At the r2SCAN+rVV10 level, polar orthorhombic (Pca21) ZrO2 with Mg on 3.12% of the cation sites and compensating vacancies on 1.56% of the O sites ((001) film at 0% biaxial strain, one quasi-random Zr31MgO63 cell, lowest unconstrained path found for polarization reversal in 32 formula units) shows a volume per cation site (at the transition state) of 33.89 Å³ and a calculated band gap (at the transition state) of 4.24 eV.

According to r²SCAN, fcc Rh Σ9 (114)[1-10] symmetrical tilt grain boundary with Si impurity (replacing rhodium 1.1 Å from the grain-boundary plane, one solute atom for every 1.23 nm²) (remark: this method missed its lab check) has a segregation energy from a substitutional site in bulk Rh (negative if bound) of -0.27 eV.